Computed values

low-density amorphous InGaZnO4 (4.75 g/cm³), O atom (bonded to 1 In and 2 Zn at 1.88 to 2.01 Å), sample 8, generated by quenching, no defect introduced | r2SCAN with semicore states (remark: such values missed their lab check; a learned potential made the glass) | ¹⁷O quadrupole coupling C_Q (eQV_zz/h): 5.01 MHz